First-principles data

compound & case & functional & remark & first-neighbour distance of the W atom [Å] \\
\hline
an extra W atom in organosilicate glass (SiCOH) with one methyl group to each Si & charge +2, mean over cells' lowest sites & r²SCAN & this method missed its lab check; the glass is a bond-switching model & 1.72 \\